cubic Sr2HfFeO6 (Fm-3m, cubic), biaxially strained by +1.6% in the (001) plane, cell otherwise fixed by SevenNet-0 (machine-learned potential) => total energy per atom referenced to zero strain 4.304 meV atom⁻¹, avg. in-plane stress (+ = tension) 3.455 GPa